First-principles data

formula, space group, system, theory, remark, result
O6 Pb2 Ta1 Zr1, #123, -2.25% biaxial strain parallel to (001), r2SCAN, -, N(E) within ~0.2 eV of EF 0.427 states/eV per atom; ΔE vs. the undeformed cell 18.44 meV per atom; ⟨σ∥⟩ (tension positive) -9.559 GPa
Hf1 Si1, #65, -, PBE, -, N(E) within ~0.2 eV of EF 0.379 states/eV per atom; average Fermi velocity 5.503 10⁵ m/s
Cu3 P1 Te4, #121, -2% biaxial strain parallel to (100), PBEsol, -, N(E) within ~0.2 eV of EF 0.204 states/eV per atom; ΔE vs. the undeformed cell 4.471 meV per atom; ⟨σ∥⟩ (tension positive) -1.431 GPa
Hf1 Sb6 Sr1, #8, pressurized to 6 GPa, RPBE, -, N(E) within ~0.2 eV of EF 0.429 states/eV per atom
Ti4NbN5, C2/m, -1% uniaxial strain along [100], r2SCAN, -, N(E) within ~0.2 eV of EF 0.419 states/eV per atom
CuMnO2, C2/m, -, PW91, not the ground state; doubtful, N(E) within ~0.2 eV of EF 0.073 states/eV per atom; DOS spin polarization near EF 83.27 %
Mo1 Ta1 W1, #42, uniaxially strained by +3% along [100], LAK, -, N(E) within ~0.2 eV of EF 0.487 states/eV per atom; average Fermi velocity 6.842 10⁵ m/s
alpha′-Ag3In, #221, +1% biaxial strain parallel to (110), PBE, -, N(E) within ~0.2 eV of EF 0.290 states/eV per atom; average Fermi velocity 12.36 10⁵ m/s
beta-SrSi2, -, uniaxially strained by -1.2% along [001], PBEsol, -, N(E) within ~0.2 eV of EF 0.287 states/eV per atom; ΔE vs. the undeformed cell 1.401 meV per atom; uniaxial tensile stress (negative in compression) -1.722 GPa
ordered W0.5Mo0.5N, #25, under +2.25% shear between [010] and [100], AM05, -, N(E) within ~0.2 eV of EF 0.508 states/eV per atom; average Fermi velocity 5.573 10⁵ m/s; ΔE vs. the undeformed cell 2.340 meV per atom; stress in shear 3.203 GPa
C2 Ca3 Cd2 Hf3, #115, +3% biaxial strain parallel to (001), LAK, "doubtful: the average over energy may be far from the value at the Fermi level itself, and can even change the other way", N(E) within ~0.2 eV of EF 0.672 states/eV per atom
MnFe2Ni3, Pmmm, +1.5% biaxial strain in the (100) plane, r2SCAN, doubtful: it relaxed to a cell whose proportions differ from the given one's by over 8%, N(E) within ~0.2 eV of EF 0.648 states/eV per atom; DOS spin polarization near EF -57.48 %; maximum spin magnetic moment on a single atom 3.586 μ_B; ΔE vs. the undeformed cell 2.781 meV per atom; ⟨σ∥⟩ (tension positive) 3.789 GPa
Cu3 Ni1, #187, -, PBEsol, -, N(E) within ~0.2 eV of EF 0.506 states/eV per atom; average Fermi velocity 5.477 10⁵ m/s
C1 Ge7, #146, -, GFN1-xTB (tight binding), -, N(E) within ~0.2 eV of EF 0.174 states/eV per atom; Voigt–Reuss–Hill shear modulus 34.13 GPa; E_Hill 88.58 GPa; elastic tensor component C11 122.1 GPa; elastic tensor component C12 51.52 GPa; elastic tensor component C13 49.57 GPa
ordered Hf0.6Zr0.4N, #139, -, r2SCAN, -, N(E) within ~0.2 eV of EF 0.300 states/eV per atom
Re1 S2 Se2 W1, #187, -, rev-vdW-DF2, -, N(E) within ~0.2 eV of EF 0.475 states/eV per atom
Ni1 Pt1 Si1, #156, -, LDA, -, N(E) within ~0.2 eV of EF 0.398 states/eV per atom
PtRu3, R-3m, -1.5% uniaxial strain along [1-100], PBE, -, N(E) within ~0.2 eV of EF 0.997 states/eV per atom; average Fermi velocity 5.183 10⁵ m/s; ΔE vs. the undeformed cell 4.895 meV per atom; uniaxial tensile stress (negative in compression) -7.474 GPa
Bi3 Hg1, #139, -, r2SCAN, doubtful, N(E) within ~0.2 eV of EF 0.489 states/eV per atom
C54 TiSi2, #70, uniaxially strained by +1.5% along [010], PBEsol, -, N(E) within ~0.2 eV of EF 0.367 states/eV per atom; ΔE vs. the undeformed cell 2.999 meV per atom; uniaxial tensile stress (negative in compression) 4.780 GPa
Si2CGe, Pm, +1.6% uniaxial strain along [001], PBEsol, -, N(E) within ~0.2 eV of EF 0.110 states/eV per atom
Co2 Fe2 N1, #123, -1.6% biaxial strain parallel to (001), LDA, -, N(E) within ~0.2 eV of EF 1.135 states/eV per atom; DOS spin polarization near EF -23.65 %; maximum spin magnetic moment on a single atom 1.988 μ_B
Ta1 Zr1, #65, -, r2SCAN, -, N(E) within ~0.2 eV of EF 1.552 states/eV per atom; average Fermi velocity 4.325 10⁵ m/s; energy relative to the P-3m1 phase -93.12 meV per atom
Ag1 Ti2, #139, -, rev-vdW-DF2, -, N(E) within ~0.2 eV of EF 0.750 states/eV per atom; average Fermi velocity 3.243 10⁵ m/s